First-principles data

Calculations on the phosphorus–vacancy pair moving on the nitrogen sublattice in osbornite (titanium nitride) (path: the lowest for long-range travel) with r2SCAN (remark: not checked against measurements) yield a diffusion barrier of 3.61 eV.

Calculations on molybdenum diffusion by exchange with a vacancy in niobium carbide in Fm$\bar{3}$m, #225 (on the Nb sublattice, in a pair with one Nb vacancy) with r2SCAN (remark: not checked against measurements; activation energies built on it missed their lab check) yield a barrier to long-range 3D migration of 4.52 eV and a peak energy of the highest impurity–vacancy exchange step, measured from the most strongly bound impurity–vacancy pair of 4.32 eV.

With RPBE on r2SCAN geometries, we obtain for Mn$_{i}$ diffusion in tungsten mononitride in Pm$\bar{3}$m, #221 (remark: not checked against measurements; a lower path may be missing) a barrier to long-range 3D migration of 5.41 eV and a solution energy at the highest saddle point, relative to bulk Mn of 5.63 eV.

Calculations on Ag$_{i}$ diffusion in cubic diamond (carbon) (path: the lowest for long-range travel, charge +1) with HSE06 yield a diffusion barrier of 3.83 eV.

With RPBE, we obtain for the Si vacancy on Rh-terminated Pnma Rh2Si(100) (without reconstruction, thermodynamically most stable termination) (remark: the same calculation in r2SCAN missed its lab check on pure metals' adatoms) a migration barrier parallel to [010] of 1.49 eV, a diffusion activation energy parallel to [010], including the defect formation energy, for the stoichiometric crystal at 300 °C of 2.01 eV, an activation energy for migration across [010] of 2.04 eV and a sum of formation and migration energies for diffusion across [010], stoichiometric composition at 300 °C of 2.57 eV.

Calculations on Ru migration by the vacancy mechanism in Ti3SiC2 in P63/mmc (on Si's site, paired with a vacancy of Si) with RPBE on r2SCAN geometries (remark: not checked against measurements; a lower path may be missing; activation energies built on it missed their lab check) yield an in-plane migration barrier, (001) plane of 0.74 eV and a peak energy of the highest impurity–vacancy exchange step, measured from the most strongly bound impurity–vacancy pair of 0.50 eV.

Calculations on the rhodium interstitial migrating along the Σ5 (310)[001] symmetric tilt boundary in a bicrystal of CsCl-type RhAl with r2SCAN (remark: not checked against measurements) yield an E$_{m}$ along [001] of 1.99 eV.

With optB86b-vdW on r2SCAN geometries, we obtain for Ag migration by the vacancy mechanism in TaN in P-6m2 (on Ta's site, paired with a vacancy of Ta) (remark: not checked against measurements; activation energies built on it missed their lab check) an in-plane migration barrier, (001) plane of 3.08 eV, an upper limit on the migration energy for diffusion in all three dimensions of 4.39 eV and a peak energy of the highest impurity–vacancy exchange step, measured from the most strongly bound impurity–vacancy pair of 1.67 eV.

Calculations on zirconium-on-aluminum-site plus aluminum monovacancy pair in zirconium trialuminide in I4/mmm, #139 (ZrAl3 prototype, tI16) with PBEsol (remark: the same calculation in r2SCAN missed its lab check on diffusion in compounds; may not be converged with the cell's size) yield a migration energy along the c axis of 2.23 eV and a defect formation energy plus migration barrier along the c axis, stoichiometric crystal at 300 °C of 5.33 eV.

Calculations on tungsten diffusion by exchange with a vacancy in dimolybdenum carbide in Pbcn, #60 (substituting for Mo, with an Mo vacancy partner, cell setting a < c < b) with PBEsol on r2SCAN geometries (remark: not checked against measurements; activation energies built on it missed their lab check) yield an in-plane migration barrier, (010) plane of 2.83 eV, an upper limit on the migration energy for diffusion in all three dimensions of 3.11 eV and a peak energy of the highest impurity–vacancy exchange step, measured from the most strongly bound impurity–vacancy pair of 2.83 eV.

With r2SCAN, we obtain for He$_{i}$ diffusion in MnP-type nickel monosilicide in Pnma, #62 (path: the lowest for long-range travel along one line) (remark: not checked against measurements) a diffusion barrier of 0.88 eV, a volume of migration, defined as +∂E$_{m}$/∂p of 3.9 Å³, a dE_m/dε for in-plane biaxial strain, (001) plane (ε > 0 in tension) of -14 meV/% and a slope of the hopping barrier versus tensile strain for uniaxial loading along [100] of -17 meV/%.

With r2SCAN, we obtain for a lattice vacancy (V$_{Al}$) in aluminum in Fm$\bar{3}$m, #225 (bigger simulation cell, 256 atomic sites) (remark: this method missed its lab check on diffusion in compounds, but not in pure metals) a diffusion barrier of 0.78 eV.

With HSE06, we obtain for Pt$_{i}$ diffusion in silicon-I (path: the lowest for long-range travel, charge 0) (remark: an unconfirmed saddle) a diffusion barrier of 0.28 eV.

With RPBE+D4, we obtain for diffusion of the Ti self-interstitial in bulk C54 TiSi2 (remark: the same calculation in r2SCAN missed its lab check; a path might leave an antisite behind) a migration barrier E$_{m}$ of 1.14 eV.

With PBEsol, we obtain for H$_{i}$ diffusion in hexagonal lanthanum oxide (path: the lowest for long-range travel within one plane, charge +1) (remark: not checked against measurements) a diffusion barrier of 0.35 eV.

Calculations on Pt migration by the vacancy mechanism in TiAl3 in I4/mmm (on Al's site, paired with a vacancy of Al) with optB86b-vdW on r2SCAN geometries (remark: not checked against measurements; an upper bound; activation energies built on it missed their lab check) yield an in-plane migration barrier, (001) plane of 1.47 eV, an upper limit on the migration energy for diffusion in all three dimensions of 1.87 eV and a peak energy of the highest impurity–vacancy exchange step, measured from the most strongly bound impurity–vacancy pair of 1.50 eV.

Calculations on the Ru adatom on Al-terminated CsCl-type RuAl(100) (ideal cut, lowest-energy termination) with r2SCAN (remark: this method missed its lab check on pure metals' adatoms; uses lower magnetic states in which it wasn't relaxed) yield an E$_{m}$ of 1.39 eV and an E$_{a}$ of diffusion, formation energy included, stoichiometric crystal at 300 °C of 3.23 eV.

Calculations on Al$_{i}$ diffusion in anatase titanium dioxide in I4$_{1}$/amd, #141 (path: the lowest for long-range travel, charge +3) with r2SCAN (remark: not checked against measurements) yield a diffusion barrier of 1.10 eV, a volume of migration, defined as +∂E$_{m}$/∂p of -0.7 Å³, a dE_m/dε for in-plane biaxial strain, (001) plane (ε > 0 in tension) of -28 meV/%, a lowest (signed) strain coefficient of the migration energy among orientations, under uniaxial tension along [100] of -63 meV/% and a maximum strain derivative of the migration barrier over orientations, uniaxial stress along [100] (tensile strain positive) of 41 meV/%.

With HSE06 on r2SCAN geometries, we obtain for migration of the aluminum vacancy in AlCTi$_{2}$ in P6$_{3}$/mmc, #194 (host-atom diffusion) (remark: not checked against measurements; a hybrid on so coarse a k-mesh is unreliable in a metal; activation energies built on it missed their lab check) an in-plane migration barrier, (001) plane of 0.93 eV.

Calculations on the Ni vacancy on Al-terminated D513 Ni2Al3(0001) (without reconstruction, thermodynamically most stable termination) with r2SCAN (remark: this method missed its lab check on pure metals' adatoms; this ideal face wouldn't be stable in equilibrium) yield an E$_{m}$ of 2.21 eV and an E$_{a}$ of diffusion, formation energy included, stoichiometric crystal at 300 °C of 2.66 eV.

With RPBE, we obtain for the Cu adatom on Al/Cu-terminated D513 Cu2Al3(10-10) (ideal cut, lowest-energy termination) (remark: the same calculation in r2SCAN missed its lab check on pure metals' adatoms; its lowest form is Cu on Al's site plus Al adatom; a lower form of the defect may exist; this ideal face wouldn't be stable in equilibrium) a migration barrier parallel to [010] of 0.65 eV, a diffusion activation energy parallel to [010], including the defect formation energy, for the stoichiometric crystal at 300 °C of 1.05 eV, a saddle-point energy for migration along [010] relative to the path's lowest metastable state of 0.44 eV, an activation energy for migration across [010] of 0.51 eV, a sum of formation and migration energies for diffusion across [010], stoichiometric composition at 300 °C of 0.91 eV and a ΔE$_{mig}$ (⊥ [010], relative to lowest metastable state on path) of 0.30 eV.

Calculations on Mn$_{i}$ diffusion in tantalum in Im$\bar{3}$m, #229 with r2SCAN (remark: not checked against measurements; a lower path may be missing; activation energies built on it missed their lab check) yield a barrier to long-range 3D migration of 0.28 eV.

With r2SCAN, we obtain for Rh migration by the vacancy mechanism in Rh in Fm-3m (self-diffusion) (remark: not checked against measurements) a barrier to long-range 3D migration of 1.88 eV.

With PBEsol, we obtain for Si vacancy in CaSi2 in R-3m (remark: the same calculation in r2SCAN missed its lab check on diffusion in compounds) a basal-plane migration energy of 0.05 eV and a sum of defect formation energy and basal-plane migration barrier, stoichiometric crystal at 300 °C of 1.13 eV.

With RPBE, we obtain for a single Si vacancy on RhSi(100) (B20 structure, Rh/Si termination) (without reconstruction, thermodynamically most stable termination) (remark: the same calculation in r2SCAN missed its lab check on pure metals' adatoms) an E$_{m}$ (faster of two perpendicular surface axes) of 1.20 eV, an activation energy of diffusion, formation plus migration (along the faster of two perpendicular surface axes, stoichiometric crystal at 300 °C) of 1.77 eV, an activation energy for migration along the slower of two orthogonal surface axes of 1.49 eV and an activation energy of diffusion, formation plus migration (along the slower of two perpendicular surface axes, stoichiometric crystal at 300 °C) of 2.06 eV.

Calculations on a single Ta vacancy on TaSi$_{2}$(11$\bar{2}$0) (C40 structure, Si/Ta termination) (without reconstruction, thermodynamically most stable termination) with RPBE (remark: the same calculation in r2SCAN missed its lab check on pure metals' adatoms; a lower path may exist; a lower form of the defect may exist; may not be converged with the cell's size; this ideal face wouldn't be stable in equilibrium) yield an activation energy for migration across [001] of 2.30 eV.

Calculations on Co$_{i}$ diffusion in ordered Hf$_{0.5}$Zr$_{0.5}$O$_{2}$ in Pc, #7 (an ordered alloy, path: the lowest for long-range travel along one line, charge +3) with PBEsol (remark: a change of spin could lower the barrier; not checked against measurements) yield a diffusion barrier of 3.10 eV.

With r2SCAN, we obtain for V_CaV_Si in calcium monosilicide in Cmcm, #63 (remark: this method missed its lab check on diffusion in compounds; uses lower magnetic states in which it wasn't relaxed) a migration energy along the c axis of 1.35 eV and a defect formation energy plus migration barrier along the c axis, stoichiometric crystal at 300 °C of 3.49 eV.

Calculations on P$_{i}$ diffusion in 3C-silicon carbide (path: the lowest for long-range travel, charge +1) with HSE06 (remark: a change of spin could lower the barrier; not checked against measurements) yield a diffusion barrier of 2.34 eV.

With PBEsol, we obtain for C$_{i}$ diffusion in face-centered cubic iridium (path: the lowest for long-range travel) a diffusion barrier of 1.70 eV.

Calculations on Cl migration by the vacancy mechanism in bixbyite In2O3 in Ia-3 (path: the lowest for long-range travel, on O's site, paired with a vacancy of O, charge +3) with HSE06 (remark: not checked against measurements) yield a diffusion barrier of 2.06 eV.

With RPBE, we obtain for He migration by the interstitial mechanism in Mo in Im-3m (path: the lowest for long-range travel) a diffusion barrier of 0.06 eV.